According to r2SCAN+rVV10 shifted to the HSE06 gap, C15H12N2O4 (P-1) has a long-wavelength limit of the optical refractive index n_∞ of 1.80, an optical permittivity ε_opt of 3.24, a refractive index at 589 nm of 1.87, a birefringence Δn at long wavelengths of 0.309, a birefringence at 589 nm of 0.370 and a ν_d of 12. According to r2SCAN+rVV10 shifted to the HSE06 gap, Gd(NO3)3·6H2O (P-1) has a long-wavelength limit of the optical refractive index n_∞ of 1.58, an optical permittivity ε_opt of 2.50, a refractive index at 589 nm of 1.60, a birefringence Δn at long wavelengths of 0.119, a birefringence at 589 nm of 0.126 and a ν_d of 47. At the r2SCAN shifted to the HSE06 gap level, K2NaPuF6 (P21/c) shows a long-wavelength limit of the optical refractive index n_∞ of 1.44, an optical permittivity ε_opt of 2.06, a refractive index at 589 nm of 1.44, a birefringence Δn at long wavelengths of 0.013, a birefringence at 589 nm of 0.014 and a ν_d of 78. At the r2SCAN+U shifted to the HSE06 gap level, barium iron niobate (Fm-3m) shows a long-wavelength limit of the optical refractive index n_∞ of 2.23, an optical permittivity ε_opt of 4.96, a refractive index at 589 nm of 2.32, a ν_d of 17, an optical absorption edge at 1 μm⁻¹ (direct transitions only) of 3.41 eV and a computed blueshift of the absorption onset from the bandgap of 0.07 eV. According to r2SCAN shifted to the HSE06 gap, bismuth zinc titanate (I4mm) has a long-wavelength limit of the optical refractive index n_∞ of 2.33, an optical permittivity ε_opt of 5.44, a refractive index at 589 nm of 2.43, a birefringence Δn at long wavelengths of 0.118, a birefringence at 589 nm of 0.146 and a ν_d of 19. According to r2SCAN+rVV10 shifted to the HSE06 gap, BaGa2Po4 (I422) has a long-wavelength limit of the optical refractive index n_∞ of 3.18, an optical permittivity ε_opt of 10.1, a refractive index at 589 nm of 4.24, a birefringence Δn at long wavelengths of 0.397, a birefringence at 589 nm of 1.182 and an optical absorption edge at 1 μm⁻¹ (direct transitions only) of 1.74 eV. At the r2SCAN shifted to the HSE06 gap+SOC level, AlMgFrF6 (Imma) shows a long-wavelength limit of the optical refractive index n_∞ of 1.47, an optical permittivity ε_opt of 2.15, a refractive index at 589 nm of 1.47, a birefringence Δn at long wavelengths of 0.003, a birefringence at 589 nm of 0.003 and a ν_d of 100. According to r2SCAN+rVV10 shifted to the HSE06 gap, Rb2SmPuTe4 (P2/m) has a long-wavelength limit of the optical refractive index n_∞ of 2.40, an optical permittivity ε_opt of 5.78, a refractive index at 589 nm of 2.68, a birefringence Δn at long wavelengths of 0.198, a birefringence at 589 nm of 0.399 and an optical absorption edge at 1 μm⁻¹ (direct transitions only) of 2.03 eV. According to r2SCAN shifted to the HSE06 gap, PaLuSr2O6 (P21/c) has a long-wavelength limit of the optical refractive index n_∞ of 1.90, an optical permittivity ε_opt of 3.61, a refractive index at 589 nm of 1.93, a birefringence Δn at long wavelengths of 0.015, a birefringence at 589 nm of 0.016 and a ν_d of 48. According to r2SCAN shifted to the HSE06 gap, TcTlCsF6 (P42nm) has a long-wavelength limit of the optical refractive index n_∞ of 1.56, an optical permittivity ε_opt of 2.43, a refractive index at 589 nm of 1.58, a birefringence Δn at long wavelengths of 0.016, a birefringence at 589 nm of 0.017 and a ν_d of 45. According to r2SCAN+rVV10 shifted to the HSE06 gap, C19H13ClO2 (P21) has a long-wavelength limit of the optical refractive index n_∞ of 1.90, an optical permittivity ε_opt of 3.60, a refractive index at 589 nm of 1.99, a birefringence Δn at long wavelengths of 0.249, a birefringence at 589 nm of 0.290 and a ν_d of 12. At the r2SCAN+rVV10 shifted to the HSE06 gap level, TlPu2I6 (P-31m) shows a long-wavelength limit of the optical refractive index n_∞ of 2.67, an optical permittivity ε_opt of 7.11, a refractive index at 589 nm of 2.29, a birefringence Δn at long wavelengths of 1.261, a birefringence at 589 nm of 0.268 and an optical absorption edge at 1 μm⁻¹ (direct transitions only) of 0.53 eV. According to r2SCAN shifted to the HSE06 gap, OsLi3H7 (Cm) has a long-wavelength limit of the optical refractive index n_∞ of 2.01, an optical permittivity ε_opt of 4.03, a refractive index at 589 nm of 2.06, a birefringence Δn at long wavelengths of 0.056, a birefringence at 589 nm of 0.062 and a ν_d of 30. At the r2SCAN shifted to the HSE06 gap+SOC level, BeIrKH6 (P312) shows a long-wavelength limit of the optical refractive index n_∞ of 1.94, an optical permittivity ε_opt of 3.77, a refractive index at 589 nm of 1.99, a birefringence Δn at long wavelengths of 0.169, a birefringence at 589 nm of 0.194 and a ν_d of 27. According to r2SCAN shifted to the HSE06 gap, lithium uranate (Pnma) has a long-wavelength limit of the optical refractive index n_∞ of 2.01, an optical permittivity ε_opt of 4.05, a refractive index at 589 nm of 2.07, a birefringence Δn at long wavelengths of 0.022, a birefringence at 589 nm of 0.004 and a ν_d of 25. At the r2SCAN+rVV10 shifted to the HSE06 gap level, RbAtBr4 (C2/c) shows a long-wavelength limit of the optical refractive index n_∞ of 2.22, an optical permittivity ε_opt of 4.91, a refractive index at 589 nm of 2.41, a birefringence Δn at long wavelengths of 0.380, a birefringence at 589 nm of 0.480 and a ν_d of 7.6. According to r2SCAN shifted to the HSE06 gap, ZnSrP14 (Pnma) has a long-wavelength limit of the optical refractive index n_∞ of 3.07, an optical permittivity ε_opt of 9.42, a refractive index at 589 nm of 3.54, a birefringence Δn at long wavelengths of 0.163, a birefringence at 589 nm of 0.176 and an optical absorption edge at 1 μm⁻¹ (direct transitions only) of 2.00 eV. According to r2SCAN shifted to the HSE06 gap+SOC, ordered MgTe0.5Se0.5 (R-3m) has a long-wavelength limit of the optical refractive index n_∞ of 2.62, an optical permittivity ε_opt of 6.86, a refractive index at 589 nm of 2.85, a birefringence Δn at long wavelengths of 0.014, a birefringence at 589 nm of 0.049 and an optical absorption edge at 1 μm⁻¹ (direct transitions only) of 2.27 eV. At the r2SCAN+rVV10 shifted to the HSE06 gap level, ReTlLi2Br8 (P-1) shows a long-wavelength limit of the optical refractive index n_∞ of 2.60, an optical permittivity ε_opt of 6.76, a refractive index at 589 nm of 2.12, a birefringence Δn at long wavelengths of 0.910, a birefringence at 589 nm of 1.812 and an optical absorption edge at 1 μm⁻¹ (direct transitions only) of 0.71 eV. According to r2SCAN shifted to the HSE06 gap, SnPbCd2Cs4 (Amm2) has a long-wavelength limit of the optical refractive index n_∞ of 3.23, an optical permittivity ε_opt of 10.4, a refractive index at 589 nm of 3.88, a birefringence Δn at long wavelengths of 0.664, a birefringence at 589 nm of 2.041 and an optical absorption edge at 1 μm⁻¹ (direct transitions only) of 0.99 eV. According to r2SCAN shifted to the HSE06 gap, Ba3B6O11(OH)2 (Pc) has a long-wavelength limit of the optical refractive index n_∞ of 1.66, an optical permittivity ε_opt of 2.76, a refractive index at 589 nm of 1.67, a birefringence Δn at long wavelengths of 0.012, a birefringence at 589 nm of 0.012 and a ν_d of 73. At the r2SCAN+U shifted to the HSE06 gap level, CrVO4 (P2/c) shows a long-wavelength limit of the optical refractive index n_∞ of 2.79, an optical permittivity ε_opt of 7.77, a refractive index at 589 nm of 3.18, a birefringence Δn at long wavelengths of 0.247, a birefringence at 589 nm of 0.437 and an optical absorption edge at 1 μm⁻¹ (direct transitions only) of 2.37 eV. According to r2SCAN+rVV10 shifted to the HSE06 gap, gallium(I) bromide (C2/m) has a long-wavelength limit of the optical refractive index n_∞ of 2.53, an optical permittivity ε_opt of 6.40, a refractive index at 589 nm of 2.27, a birefringence Δn at long wavelengths of 1.111, a birefringence at 589 nm of 0.647 and an optical absorption edge at 1 μm⁻¹ (direct transitions only) of 1.46 eV. According to r2SCAN+rVV10 shifted to the HSE06 gap, PaKTe2Cl (P21/m) has a long-wavelength limit of the optical refractive index n_∞ of 2.19, an optical permittivity ε_opt of 4.80, a refractive index at 589 nm of 2.33, a birefringence Δn at long wavelengths of 0.303, a birefringence at 589 nm of 0.383 and an optical absorption edge at 1 μm⁻¹ (direct transitions only) of 2.36 eV.